Computed values

1. amorphous InGaZnO4 of low density (4.75 g/cm³), O atom (bonded to 2 In and 1 Zn; 3.73 Å from the defect) at interstitial H (charge -1; as a hydroxyl; nearest metals Zn at 2.4 Å, In at 2.5 Å, Zn at 2.5 Å, Zn at 2.9 Å and Ga at 3.1 Å): LAK on r²SCAN geometries (remark: such values missed their lab check; a learned potential made the glass; metals trap two of the electrons, and in HSE06 such forms are almost never as stable as charge +1) C_Q(¹⁷O) 4.15 MHz